Calculations on BaSb2Al2O7 in R32 (-1.2% uniaxial strain along [11-20]) with DFT (PBEsol) (remark: without LO-TO splitting) yield a maximum zone-center phonon frequency (no LO-TO splitting) of 970 1/cm.

With hybrid DFT (HSE06), we obtain for SnZrO4 in I4_1/amd (remark: without LO-TO splitting) a maximum zone-center phonon frequency (no LO-TO splitting) of 867 1/cm.

With hybrid DFT (HSE06), we obtain for Zr3MgN in Pmmm (remark: without LO-TO splitting) a maximum zone-center phonon frequency (no LO-TO splitting) of 588 1/cm.

With HSEsol, we obtain for AgNO3 in R-3c (remark: without LO-TO splitting) a maximum zone-center phonon frequency (no LO-TO splitting) of 1425 1/cm.

With hybrid DFT (HSE06), we obtain for CaPtPb2O6 in Cmmm (+4.5% uniaxial strain along [100]) (remark: without LO-TO splitting) a maximum zone-center phonon frequency (no LO-TO splitting) of 645 1/cm.

Calculations on SrBi2Ga2O7 in R32 (on the lattice of SrBi2Al2O7) with DFT (r2SCAN) (remark: without LO-TO splitting) yield a maximum zone-center phonon frequency (no LO-TO splitting) of 852 1/cm.

With HISS, we obtain for Fe3SnGe2 in P6/mmm ([11-20] axis strained uniaxially by -1.5%) (remark: without LO-TO splitting) a maximum zone-center phonon frequency (no LO-TO splitting) of 318 1/cm.

With DFT (PBEsol), we obtain for Al2W in Cmcm (external pressure of 1.5 GPa) (remark: without LO-TO splitting) a maximum zone-center phonon frequency (no LO-TO splitting) of 427 1/cm.